Simulation summary

[r2SCAN+rVV10] free-standing (111) slab of polar orthorhombic (Pca21) HfO2 with 5 cation layers, polar axis along c, 4 H2O adsorbed on each surface per 45 Å² cell (remark: not checked against measurements): avg. O bond length (O CN = 3, positive polar face) = 2.10 Å, mean Bader partial charge on oxygen atoms bridging 3 cations at the face toward which the polarization points = -1.32 e, avg. O bond length (O CN = 4, positive polar face) = 2.18 Å, mean Bader partial charge on oxygen atoms bridging 4 cations at the face toward which the polarization points = -1.34 e, mean metal–OH distance for OH bonded to 1 metal atom at the positive polar face = 2.13 Å, average Bader charge q_B of OH attached to 1 cation on the positively polarised face = -0.71 e
[transition-state theory on optB88-vdW//r2SCAN+rVV10 (no better than guessing on published processes)] bare TiN(100) vs. a-SiO2, σ(OH) = 4.1 nm⁻², initial uptake of MoCl5 after the inhibitor acetylacetone (enol) (100 Pa; a full layer wherever it stays), under 10 Pa of precursor (remark: r2SCAN+rVV10 missed its lab check on sticking probabilities; first steps on ideal surfaces, not a film's selectivity; one patch of a glass that a learned potential made; the limits are for a further step that takes 1 s or no time; the slab has a lower form; this approach missed its lab check on selectivity; uptake on SiO2 may be too low; uptake on TiN(100) may be too high): lower limit of log10 of the uptake rate on TiN(100) over that on SiO2 at 400 °C = -6.0, lower limit of log10 of the uptake rate on TiN(100) over that on SiO2 at 550 °C = -7.7, upper limit of log10 of the uptake rate on TiN(100) over that on SiO2 at 400 °C = 0.4, upper limit of log10 of the uptake rate on TiN(100) over that on SiO2 at 550 °C = -1.2
[r²SCAN] a-InGaZnO4 cooled at a rate of 3 × 10¹² K/s, O atom (bonded to 1 In, 1 Ga and 1 Zn; 2.86 Å from the defect) at an O vacancy holding one H (charge -1; as H on metal; the missing O was bonded to 1 In, 1 Ga and 2 Zn; nearest metals Ga at 1.7 Å, Zn at 1.9 Å, In at 2.4 Å, Zn at 2.5 Å and Ga at 3.5 Å) (remark: such values missed their lab check; a learned potential made the glass; it may ionize in a larger cell; metals trap two of the electrons, and in HSE06 such forms are almost never as stable as charge +1): oxygen-17 quadrupolar coupling C_Q = 4.73 MHz, asymmetry parameter η of the electric field gradient tensor = 0.54
[r²SCAN] AuCu3-type ScIn3, crystal structure from r2SCAN: ballistic conductance per unit area across the (001) plane = 0.679 ×10¹⁵ S/m², ballistic conductance per unit area across the (110) plane = 0.674 ×10¹⁵ S/m², ballistic conductance per unit area across the (111) plane = 0.662 ×10¹⁵ S/m²
[HSE06 ΔSCF on r2SCAN+rVV10 geometries] amorphous SiO2 with 4.1 OH per nm², C atom (in a molecule with no bond to the surface; bonded to 3 H and N; one of 6 alike) of intact adsorbed HfCp(NMe2)3, coverage 0.69 per nm² (remark: not checked against measurements; one small patch, and a learned potential made the glass; the surface is metastable, as it has a lower form; at best metastable, as a reacted form is lower): XPS C 1s chemical shift referenced to C bonded to 3 H and one N in gaseous tris(dimethylamido)cyclopentadienylhafnium = 0.15 eV
[PBEsol + Boltzmann transport with a constant mean free path] La5RuPb3 in P63/mcm, r2SCAN structure (remark: not checked against measurements): [ρ(B) − ρ(0)]/ρ(0) (orbital, B ⊥ J, mean of three axes, Bλ = 100 T nm) = 4.4 %, [ρ(B) − ρ(0)]/ρ(0) (orbital, B ⊥ J, mean of three axes, Bλ = 1000 T nm) = 110 %, three-axis-averaged longitudinal orbital magnetoresistance at Bλ = 100 T·nm = 2.3 %, three-axis-averaged longitudinal orbital magnetoresistance at Bλ = 1000 T·nm = 34 %
[HSE06] sinoite (Si2ON2), Au substituting for Si (remark: spin-orbit coupling matters here, and is left out; less sure for a partly filled d or f shell; the host's gap may be too narrow): (3-/2-) triple acceptor level above the valence band = 4.35 eV, (3-/2-) triple acceptor level below the conduction band = 2.25 eV
[r2SCAN+rVV10] bare Mo(110), O atom (bonded to C and Hf, and to Mo of the surface; one of 3 alike) of intact adsorbed Hf(OMe)4, coverage 0.89 per nm²: O-C bond distance = 1.42 Å, O-Hf bond distance = 2.12 Å, O(adsorbate)-Mo(surface) bond distance = 2.11 Å, height above the topmost non-hydrogen atom of the adsorbate-free surface = 2.3 Å
[HISS] F-doped amorphous In-Ga-O (one F_O, In:Ga = 3:1), n-type limit (E_F at the CBM), references ½F2 and ½O2 (remark: a learned potential made the glass; not checked against measurements; some sites trap no further electrons; some of its traps are shallow in r2SCAN, and may ionise in a larger cell): formation energy spread (1σ) over sites at charge -1 = 0.73 eV
[r2SCAN on HSE06 geometries] Si, complex formed by a substitutional Al impurity and a substitutional Al impurity, charge -1, spin 1/2, about D3d symmetry, nucleus: Al with 3 Si at 2.40 to 2.41 Å and 1 Al at 2.64 Å, part of the defect and with the most spin, mean of 2 alike: quadrupole coupling constant C_Q(²⁷Al) = 10.9 MHz, site spin magnetisation (Voronoi-cell integration) = 0.270 electrons
[transition-state theory on r2SCAN+rVV10] TiN(111) covered by a complete O layer continuing the N sublattice, with H on one third of the O atoms, reaction O-H* + AlMe2(OiPr) → O-AlMe(OiPr)* + CH4 (AlMe2(OiPr) = isopropoxodimethylaluminium), lateral cell area 0.93 nm², under 10 Pa of gas (remark: this method missed its lab check on sticking probabilities): log₁₀ of the net reaction rate per surface site (s⁻¹) at 150 °C, side reactions ignored = 4.4, log₁₀ of the net reaction rate per surface site (s⁻¹) at 250 °C, side reactions ignored = 4.3, log₁₀ of the net reaction rate per surface site (s⁻¹) at 350 °C, side reactions ignored = 4.3, log₁₀ of the net reaction rate per surface site (s⁻¹) at 450 °C, side reactions ignored = 4.3
[r²SCAN] MoSi2 in I4/mmm, Pt substituting for Si: partial charge on platinum from Bader analysis = -1.36 e, local magnetic moment on Pt = 0.0 μ_B, relaxation volume = 6.3 Å^3, minimum Pt-Si distance = 2.49 Å, minimum Pt-Mo distance = 2.68 Å
[scalar-relativistic Hartree-Fock] isolated neutral Ru–W atom pair, state: lowest found, energy reference: free atoms (remark: not checked against measurements; lacks spin-orbit coupling, which matters here): V(r = 1.1 Å) = 135.7 eV, V(r = 1.2 Å) = 82.65 eV, V(r = 1.3 Å) = 50.19 eV, V(r = 1.4 Å) = 30.40 eV, V(r = 1.5 Å) = 18.41 eV, V(r = 1.6 Å) = 11.43 eV
[ωB97M-V//ωB97X-D3(BJ)] gaseous 4-ClC6H4NH2, name: 4-chloroaniline: proportion of C 2p character in the vertically ionised molecular orbital = 63 %, proportion of N 2p character in the vertically ionised molecular orbital = 24 %, proportion of Cl 3p character in the vertically ionised molecular orbital = 10 %, r_rms (ionized orbital, vertical ionization) = 2.3 Å
[LDA] anatase TiO2 supercell of 8 formula units with 1 Er and 1 Ta substituting for Ti, energetically preferred among sampled configurations, mechanically free, P1 structure, axes a ≤ b of the anatase parent cell (remark: the same calculation in PBEsol on the r2SCAN+rVV10 structure missed its lab check): clamped-ion permittivity ε_∞,a = 6.24, ε^∞_bb = 6.11, cc component of the high-frequency dielectric tensor ε_∞ = 5.51
[scalar-relativistic MP2] isolated neutral Zn–Hg atom pair, unrestricted formalism, lowest electronic state obtained (remark: unlike r2SCAN's): difference between the numbers of majority- and minority-spin electrons at 1.3 Å = 0.00
[HSE06 on r2SCAN+rVV10 geometries] silicon-doped tetragonal HfO2 (P42/nmc) with 3.12% of cation sites taken by Si and 1.56% of O sites empty without charge compensation, 0 GPa, Hf31SiO63 quasirandom supercell, single configuration (remark: not checked against measurements): highest occupied electronic level measured from that of the polar Pca2_1 structure, with energies lined up at the anions = -0.33 eV, CBO with respect to the polar Pca21 phase, aligned at the anions = -0.24 eV
[scalar-relativistic r2SCAN] isolated neutral Br–Tl atom pair, state: lowest found, energy reference: free atoms (remark: not checked against measurements; lacks spin-orbit coupling, which matters here): V(r = 1.1 Å) = 155.7 eV, V(r = 1.2 Å) = 100.6 eV, V(r = 1.3 Å) = 65.57 eV, V(r = 1.4 Å) = 42.74 eV, V(r = 1.5 Å) = 27.52 eV, V(r = 1.6 Å) = 17.21 eV
[ωB97M-V/C-PCM//B3LYP-D4] aqueous oxidation of the Si-Si bond of SiH2(OH)-SiH2CH3 (a cluster model of carbon-doped silicon) by peracetic acid, reactants plus 3 explicit H2O, etchant conc. 1 M, multistep oxidative route (remark: this method missed its lab check): ΔG‡(25 °C, largest rise from reactants or any earlier minimum) = 86.1 kJ mol⁻¹, log10 of the per-bond transition state theory rate in s⁻¹ at 25 °C in 1 M etchant = -2.3
[HSE06 (partly with r2SCAN force constants) + T-matrix and Boltzmann transport] 4H-SiC in P6_3mc, Mn substituting for Si, 4H, site Si_k, q = +1, 2S = 2, n_def = 1 × 10²⁰ cm⁻³, no phonon-carrier scattering, directional avg. (remark: the same calculation in r2SCAN missed its lab check on dopants that give free carriers; the defect's scattering is probably a little low; leaves out scattering by the defect's spin or reorientation; from a small supercell, whose images affect the defect strongly): suppression of the phonon thermal conductivity at 300 K = 48 %, 300 K thermal resistivity rise due to defects = 2.0 m K/kW
[r²SCAN] oxygen vacancy near the a-Al2O3/a-In3GaZn2O8 interface, 6.7 Å into the amorphous In3GaZn2O8 from interface 2, total charge +2, reaction: H in the O vacancy + H on a nearby anion → the vacancy + H2 (remark: one path at one site in one model; not checked against measurements): activation energy of the forward reaction = 0.88 eV
[HSE06-D3(BJ)//r2SCAN+rVV10] (01-12) facet of InF3, reaction In(NMe2)* + F* + Ga(NMe2)3(g) → In(NMe2)2* + GaF(NMe2)2(g) at a top In atom (originally bonded to 6 F), simulation cell with a 1.17 nm² cross-section parallel to the surface (remark: not checked against measurements): ΔE_uptake of the ligand = 0.10 eV
[one-shot HSE06 on r2SCAN+rVV10 orbitals and geometries] free-standing (110)-cut membrane of rutile-structured TiO2 (P42/mnm) comprising 4 cationic layers, equilibrium in-plane lattice, per-area values based on the as-cut area, adsorbate-free (remark: not checked against measurements): surface formation energy (mean of both faces) = 0.44 J/m^2
[RPBE] As replacing Si at the coincidence heterointerface of the tetragonal polymorph of WSi2, (110) face, and the N-terminated (111) face of TiN, Γ = 1/0.71 atoms/nm², 4:9 interface supercell, twisted by 0.2°, TiN lattice strained 1.2% and 0.4% (remark: the same calculation in r2SCAN missed its lab check; an idealized interface, with no sites tried inside the TiN): Rice-Wang change in work of separation per solute atom, solute on the WSi2 fracture surface (negative if embrittling) = -1.44 eV
[PW6B95-D3(BJ)//ωB97X-D3(BJ)] the gas-phase reaction MoO2Br2 + Si(OOH)(OSiH3)3 → MoO2(OOSi(OSiH3)3)Br + HBr, second reactant: a molecular model of a hydroperoxide; surface modeled: silica (remark: not checked against measurements; the new group bends back onto the metal, which a surface may not allow): ΔH_rxn at 298 K = -9.6 kJ mol⁻¹
[PBEsol] GaN with 41.7% cation-site Y doping in the layered-hexagonal (h-BN-type) phase, layers held planar, 0 GPa, Ga28Y20N48 quasirandom supercell, single configuration (remark: not checked against measurements): a lattice parameter = 3.620 Å, unit-cell edge c = 4.763 Å
[HSE06-D3(BJ)//r2SCAN+rVV10] amorphous Si3N4 with 4.3 NH2 and 4.3 NH per nm², Hf(NO3)4 adsorbed, 1.16 nm² cell (remark: not checked against measurements; one patch of a glass that a learned potential made; the slab has a lower form): molecular ΔE_ads (negative for binding) = -1.85 eV
[rev-vdW-DF2] cyclo[C(CHC)CCCHCHCH](ads) → CCHCHCHC(C)CHC(ads) on Ru(0001): C···C distance in the TS, breaking bond = 1.96 Å, ν‡ (magnitude of the imaginary frequency, fixed slab) = 377 cm⁻¹, Bader charge on the adsorbate in the transition state (net) = -1.22 e, ZPE difference between transition state and initial state = -0.10 eV
[r²SCAN] amorphous multicomponent oxide with In, Ga and Zn cations in a mole ratio of 1:1:4, O atom (bonded to 1 In and 2 Zn; 3.57 Å from the defect) at interstitial H (charge -1; as H on metal; nearest metals Ga at 1.6 Å, Zn at 2.6 Å, Zn at 2.9 Å, Zn at 3.0 Å and Zn at 3.0 Å) (remark: not checked against measurements; a learned potential made the glass; usually not the lowest form at this charge; without the cell's charged background, about 0.2 eV higher per unit of positive charge; with the core hole its sign may differ): initial-state O 1s core-level shift (CLS) from the mean O binding energy in the defect-free film = -0.54 eV, initial-state O 1s core-level shift (CLS) from the same atom's binding energy in the pristine structure = 0.08 eV
[PBE0-D3(BJ)//ωB97X-D3(BJ)] gas-phase dissociative electron attachment e⁻ + WF6(PMe3) → WF6⁻ + PMe3 (remark: not checked against measurements): thermochemical threshold at 0 K = -2.28 eV
[rev-vdW-DF2] fragmentation of adsorbed Al(CH3)Cl2 into AlCl2 and CH3 adspecies on Al-terminated RuAl(100) (remark: this method puts whole depositions too far uphill): reaction energy at infinite separation of the adsorbed species = 0.73 eV
[LAK on r2SCAN geometries] amorphous multicomponent oxide with In, Ga and Zn cations in a mole ratio of 1:2:1, O atom (bonded to 1 In and 2 Ga; 3.08 Å from the defect) at an O vacancy holding one H (charge +1; as H on metal; the missing O was bonded to 1 In, 2 Ga and 1 Zn; nearest metals Zn at 1.9 Å, In at 2.0 Å, Ga at 2.4 Å, Ga at 2.9 Å and Ga at 3.2 Å) (remark: such values missed their lab check; a learned potential made the glass; includes a lasting rearrangement of the glass): oxygen-17 quadrupolar coupling C_Q = 5.24 MHz